First-principles data

1. ZrCr6Ge6 [P6/mmm], neutral C interstitial, 39-atom cell, from the pure elements: DFT-PBEsol formation energy 2.5 eV